Calculated properties

[LAK on r2SCAN geometries] InGaZnO4 in the amorphous phase, O atom (bonded to 1 In and 3 Zn; 2.89 Å from the defect) at interstitial H (charge -1; as H on metal; nearest metals Zn at 1.7 Å, Zn at 1.7 Å, Ga at 2.8 Å, Zn at 3.4 Å and Ga at 3.5 Å) (remark: such values missed their lab check; a learned potential made the glass; usually not the lowest form at this charge; includes a lasting rearrangement of the glass): ¹⁷O quadrupolar coupling constant C_Q = -2.21 MHz